With scalar-relativistic r2SCAN, we obtain for the Sr + Te system (two neutral atoms in free space) (lowest-lying state found, central collision (b = 0), energy in the centre-of-mass frame) (remark: not checked against measurements) a distance of closest approach at 1 eV of 2.156 Å, a distance of closest approach at 3 eV of 2.063 Å, a distance of closest approach at 10 eV of 1.859 Å, a distance of closest approach at 30 eV of 1.579 Å, a distance of closest approach at 100 eV of 1.245 Å and a distance of closest approach at 300 eV of 0.955 Å.
Calculations on Nb on Si's site in alpha-quartz SiO2 in P3221 (charge 0, spin 1/2, about C2 symmetry) with DD-PBE0 on HSE06 geometries yield a total spin population on the Nb atoms of 0.78 electrons, a total spin population on the O atoms of 0.21 electrons and a total spin population on the Si atoms of 0.01 electrons.
Calculations on TiRuSi in Pnma, No. 62 (DFT-r2SCAN optimised structure, b_0 < a_0 < c_0) with PBEsol + Boltzmann transport with a constant mean free path (remark: not checked against measurements) yield a three-axis average of the transverse orbital MR at a field-mean free path product of 100 T nm of 2.2 %, a three-axis average of the transverse orbital MR at a field-mean free path product of 1000 T nm of 61 %, a longitudinal orbital MR (three-axis average, field × mean free path = 100 T nm) of 0.66 % and a longitudinal orbital MR (three-axis average, field × mean free path = 1000 T nm) of 9.5 %.
With transition-state theory on optB88-vdW//r2SCAN+rVV10, we obtain for the reaction Mo(cht)(CO)3 → Mo(cht)(CO)2* + CO* (Mo(cht)(CO)3 = tricarbonyl(cycloheptatriene)molybdenum) at a full inhibitor layer of pyridine (bound by pyridine → C5H4N* + ½ H2; 4.6 per nm²), less one molecule per cell, on clean Mo(110) surface (1.54 nm² supercell, gas pressure 10 Pa) (remark: not checked against measurements; a spectator ligand has slipped on or left its metal; from a constrained structure, not a true saddle; the inhibitors move aside, over an unknown barrier; the top may be a constrained point on the way into the layer; with estimated vibrations) a log10 of the net rate per site in s⁻¹ at 150 °C, ignoring competing reactions of -11.9, a log10 of the net rate per site in s⁻¹ at 250 °C, ignoring competing reactions of -10.3 and a log10 of the net rate per site in s⁻¹ at 350 °C, ignoring competing reactions of -9.2.
With HISS, we obtain for a single O vacancy near where noncrystalline Al₂O₃ meets the (001) face of SnO (2.7 Å into the SnO from interface 1, total charge +1, reaction: H in the O vacancy → the vacancy + H on a nearby anion) (remark: one path at one site in one model; not checked against measurements) a forward activation energy of 1.73 eV, a reverse barrier of 0.68 eV and a ΔE_rxn of 1.06 eV.
With optB88-vdW//r2SCAN+rVV10, we obtain for the reaction Hf(NMe2)4 → Hf(NMe2)3* + NMe2* (Hf(NMe2)4 = tetrakis(dimethylamido)hafnium) on a-HfO₂ with an OH site density of 6.7 sites/nm² (1.19 nm² surface unit cell) (remark: r2SCAN+rVV10 missed its lab check on barriers; one patch of a glass that a learned potential made) a transition-state energy relative to the separated reactants of -2.06 eV.
With HSE06 on r2SCAN geometries, we obtain for an O atom (bonded to 3 In and 1 Zn; 3.38 Å from the defect) at interstitial H (charge +1; as a hydroxyl; nearest metals Zn at 2.2 Å, Ga at 2.5 Å, In at 2.7 Å, In at 2.7 Å and In at 2.7 Å) in amorphous oxide with a metal composition of In:Ga:Zn = 5:1:3 (remark: such values missed their lab check; a learned potential made the glass; the structure isn't a minimum in HSE06) a ¹⁷O quadrupolar coupling constant C_Q of 2.14 MHz.
Calculations on Y-doped zinc-blende Ga₀.₇₅Sc₀.₂₅N (4.17% of cations replaced) (relaxed lattice parameters and positions (zero stress), one Ga₃₄Sc₁₂Y₂N₄₈ SQS, no configurational averaging) with r2SCAN+rVV10 yield an ECN of Ga of 4.0, a mean Ga bond length of 1.963 Å, an ECN of Sc of 4.0, a mean Sc bond length of 2.072 Å, an ECN of Y of 4.0 and a mean Y bond length of 2.200 Å.
With LAK on r2SCAN geometries, we obtain for a Zn atom (bonded to 4 O; 2.53 Å from the defect) at an O vacancy holding two H (charge +2; as one H on metal and a hydroxyl; the missing O was bonded to 2 In and 1 Ga; nearest metals Ga at 1.8 Å, In at 2.1 Å, In at 3.0 Å, Ga at 3.7 Å and Ga at 3.7 Å) in amorphous-phase InGaZnO₄ (remark: such values missed their lab check; a learned potential made the glass) an electric quadrupole interaction constant C_Q(⁶⁷Zn) of -30.8 MHz.
Calculations on Ni2GeP in Pbcm (r2SCAN structure, axes c < b < a) with r2SCAN + Boltzmann transport with a constant mean free path (remark: this method missed its lab check; the bands' parts of the mean Hall coefficient nearly cancel, so unequal scattering could change even its sign) yield an ordinary low-field Hall coefficient R_H for B ∥ a at 295 K (negative for electrons) of 1.48 ×10⁻¹⁰ m³/C, an ordinary low-field Hall coefficient R_H for B ∥ b at 295 K (negative for electrons) of 0.602 ×10⁻¹⁰ m³/C, a low-field ordinary Hall coefficient R_H at 295 K for B ∥ c of -1.37 ×10⁻¹⁰ m³/C and a 295 K ordinary Hall coeff. (low field, avg. over directions, − for electrons, + for holes) of 0.236 ×10⁻¹⁰ m³/C.
With r2SCAN+rVV10, we obtain for the reaction MoCl5 → MoCl4* + Cl* at a full inhibitor layer of (dimethylamino)trimethylsilane (bound by SiMe3(NMe2) + H* → SiC3H9* + C2H7N; 2.7 per nm²) on OH-terminated a-WO₃ (4.1 OH/nm²) as a model for tungsten native oxide (1.46 nm² surface unit cell) (remark: an unconfirmed saddle; one patch of a glass that a learned potential made) a q_B(reacting W, TS) from Bader charge analysis of 2.98 e, a q_B(reacting O, TS) from Bader charge analysis of -0.96 e, a q_B(reacting Mo, TS) from Bader charge analysis of 2.10 e and a q_B(reacting Cl, TS) from Bader charge analysis of -0.43 e.
Calculations on gaseous CH3I⁺ (doublet, cation of: iodomethane) with ωB97X-D3(BJ) yield a zero-point energy E_ZP of 0.948 eV, a minimum harmonic frequency ω_min of 467 1/cm and a highest normal-mode frequency (harmonic) of 3191 1/cm.
With optB88-vdW//rev-vdW-DF2, we obtain for AlCp adsorbed on Al/Ir-terminated IrAl(110) (remark: the same calculation in rev-vdW-DF2 missed its lab check) a formation energy (against AlCp(g)) of -3.28 eV and a formation energy with Al(s), CH₄(g) and H₂(g) as reference states of 3.31 eV.
With PBE0-D3(BJ)/SMD//B3LYP-D4 with 12 explicit outer waters, we obtain for the complexation reaction [RuF₄(H₂O)₂] + F⁻ ⇌ [RuF₅(H₂O)]⁻ + H₂O in aqueous solution (remark: the same calculation in ωB97M-V/SMD missed its lab check; the method's mean absolute error on like measurements is 2.2 log units) a log10 of the association constant at 25 °C of 0.1.
Calculations on the Cr + Kr system (two neutral atoms in free space) (lowest potential curve found, separated-atom asymptote set to zero) with scalar-relativistic MP2 (remark: not checked against measurements) yield an E_int at R = 3 Å of 0.096 eV.
With r2SCAN molecular dynamics, we obtain for the recoil ejection of SiF from the surface of (111) face of silicon with F at a coverage of 0.9 nm⁻² substituting for H in an original termination of one H per outermost atom (COM kick to SiF along the outward normal, E_recoil = 8.119 eV, 3 Si-Si bonds to slab, group's Si at depth 1.63 Å from topmost atom, A_cell = 1.15 nm², T = 0 K, one run) a net rise of the SiF over the first 10.3 fs of 0.58 Å, a net rise of the SiF over the first 19.3 fs of 1.02 Å, a net rise of the SiF over the first 32.8 fs of 1.54 Å, a net rise of the SiF over the first 49.3 fs of 2.04 Å, a net rise of the SiF over the first 68.8 fs of 2.53 Å and a net rise of the SiF over the first 92.8 fs of 3.03 Å.
Calculations on a Pt substitutional on Al in α-aluminium oxide in R-3c, No. 167 (charge -3, atom: Pt with 3 O at 1.96 to 2.37 Å and 1 Al at 2.42 Å, part of the defect) with r2SCAN ΔSCF (remark: such values missed their lab check, which had only other elements) yield a Pt 4f core-level binding energy shift relative to substitutional Pt on the Al site in charge state +1 of -7.96 eV, an initial-state component of the Pt 4f XPS chemical shift, referenced to platinum substituting for aluminum in the +1 charge state of -8.25 eV and a final-state component of the Pt 4f CLS (vs. Pt_Al with q = +1) of 0.29 eV.
With RPBE//rev-vdW-DF2, we obtain for the loss of one H atom from adsorbed CH₃C(CH₂)OH to the Ru(10-11) surface, leaving CH₃C(CH)OH* and H* (remark: not checked against measurements) a reaction energy with each species adsorbed separately of -0.38 eV.
Calculations on substitutional Zr on the W site at a stacking fault on the (110) plane in WSi₂ (tungsten silicide) in I4/mmm, No. 139 (one half-crystal displaced by 1/4[1-11] relative to the other) with RPBE on r2SCAN geometries (remark: not checked against measurements) yield a ΔE_seg (site adjacent to the fault plane, nearest position, negative = segregation favored) of -0.222 eV and a segregation energy at the lowest-energy site near the fault (negative = bound) of -0.275 eV.
Calculations on Er-substituted rutile TiO₂ (12-f.u. supercell, 2 Er_Ti, 1 oxygen vacancy) (lowest-energy configuration found, zero stress, space group Pm, axes of the ideal rutile cell with a ≤ b) with r2SCAN+rVV10 (remark: this method missed its lab check; the rutile cell can't hold a distortion that may lower it; functionals disagree on whether it's polar; the cell is polar, so this may be a frozen ferroelectric's response; its symmetry isn't settled; undoped rutile TiO2 comes out much too soft) yield a soft-mode frequency along the a axis of 12 1/cm, a b-axis soft-mode frequency of 12 1/cm, a soft-mode wavenumber along c of 212 1/cm, a soft-mode fraction of the ionic dielectric constant along a of 0.53, a soft-mode fraction of the ionic dielectric constant along b of 0.53 and a fraction of the c-axis ionic permittivity due to the soft mode of 0.11.
Calculations on the reaction SiClCH3* → CH3* + SiCl* on Si-terminated NiSi2(111) with optB88-vdW//rev-vdW-DF2 (remark: not checked against measurements) yield a reaction energy with each species adsorbed separately of -0.16 eV.
Calculations on an In atom (bonded to 6 O; 2.24 Å from the defect) at an O vacancy (charge +2; the missing O was bonded to 3 In and 1 Zn; nearest metals Zn at 2.1 Å, In at 2.2 Å, In at 2.3 Å, In at 2.3 Å and Ga at 3.4 Å) in amorphous oxide with a metal composition of In:Ga:Zn = 10:1:1 with LAK on r2SCAN geometries (remark: such values missed their lab check, which had only other elements; a learned potential made the glass) yield a QCC C_Q for In-115 of 224 MHz.
With PBE0-D3(BJ)//ωB97X-D3(BJ), we obtain for gaseous Rh(O)H2⁺ (triplet, rearranged, cation of: dihydridooxorhodium) (remark: the singlet is spin-contaminated, so the true gap is probably about twice this) a singlet–triplet splitting ΔE_ST (singlet minus triplet, no ZPE) of 0.33 eV.
Calculations on a Ga atom (neighbours O at 1.88, 1.95, 1.96 and 2.17 Å; H at 1.58 Å; nearest metal Ga at 3.06 Å; 1.58 Å from the defect) at an O vacancy holding one H (charge +1; as H on metal; the missing O was bonded to 1 In and 2 Ga; nearest metals Ga at 1.9 Å, In at 2.5 Å, Ga at 2.9 Å, Ga at 2.9 Å and Ga at 3.3 Å) in amorphous oxide with a metal composition of In:Ga:Zn = 1:4:1 with HSE06 on r2SCAN geometries (remark: such values missed their lab check; a learned potential made the glass) yield a ⁷¹Ga quadrupolar coupling constant C_Q of -21.0 MHz and an electric field gradient asymmetry parameter of 0.88.
Calculations on the gas-phase reaction SnF3Cl → SnF3 + Cl with a collision-limit estimate on r2SCAN-D4//PBE0-D3(BJ) (remark: not checked against measurements) yield a maximum possible log10 k∞ at 200 °C, k∞ in s⁻¹ of -20.9, a maximum possible log10 k∞ at 300 °C, k∞ in s⁻¹ of -14.3 and a maximum possible log10 k∞ at 400 °C, k∞ in s⁻¹ of -9.7.
Calculations on rhombohedral nickel subselenide (DFT-r2SCAN optimised crystal structure) with PBEsol + Boltzmann transport with a constant mean free path (remark: the same calculation in r2SCAN missed its lab check) yield a single-band carrier concentration at 295 K from the absolute value of the mean R_H of 6.01 ×10²² cm⁻³ and a μ_H(295 K) per nm of mean free path of 0.548 cm²/(V s).
With r2SCAN, we obtain for Mg at the Σ5 (310)[001] symmetric tilt grain boundary in fcc Cu (one solute atom per 0.81 nm²) (remark: only its sign was checked against measurements) a ΔW_sep per solute atom (Rice-Wang), solute at the most stable site of either fracture surface, negative for embrittlement of 0.01 eV and a change in work of separation per unit area (solute at its most stable site on either fracture surface) of 0.00 J m⁻².
With LC-ωPBE-D3(BJ)/SMD//B3LYP-D4, we obtain for the aqueous oxidation of the Si-Si bond of SiH2-Si on an edge of a ten-atom cage cut from silicon and capped with H, as on a (100) face (a cluster model of silicon) by peracetic acid (concerted oxidation with 3 additional explicit waters, etchant concentration 1 mol L⁻¹) (remark: this method missed its lab check; the change with temperature is unreliable) a common logarithm of the transition-state theory (TST) rate per bond per second in 1 molar etchant at 80 °C of -9.6.
Calculations on an Al substitutional on Si in HfSiO₄ (hafnium orthosilicate) in I4₁/amd, No. 141 (charge 0, spin 1/2, about Cs symmetry, nucleus: Hf with 8 O at 2.05 to 2.29 Å, 2.2 Å from the atom with the most spin) with DD-PBE0 on HSE06 geometries (remark: a lower, rearranged state exists) yield a spin density integrated over the atom's Voronoi cell of -0.009 electrons.
With r2SCAN+rVV10, we obtain for wurtzite GaN doped with 4.17% In on the cation sites (σ = 0, Ga₄₆In₂N₄₈ SQS (one configuration), homogeneous P reversal, wurtzite → h-BN-like → inverted wurtzite) an average relative displacement of anions and cations on polarization reversal of 1.280 Å and an effective charge of an anion over its travel of -2.97 e.
With rev-vdW-DF2, we obtain for the reaction cyclo[C(CH2CH3)CH2CH2CHCH]* → EtCpH* + H* on Si-terminated CoSi2(111) (EtCpH: 1-ethylcyclopentadiene) (remark: this method missed its lab check) an activation barrier relative to the adsorbed reactant of 0.85 eV.
Calculations on gaseous AlMe2(vinyl) (name: dimethyl(vinyl)aluminium) with binary-encounter-Bethe (BEB) theory on Hartree-Fock orbitals with an ωB97M-V threshold (remark: not checked against measurements) yield a peak electron-impact total ionization cross section (TICS) of 14.0 Å² and an electron ionization (EI) cross-section peak energy of 68 eV.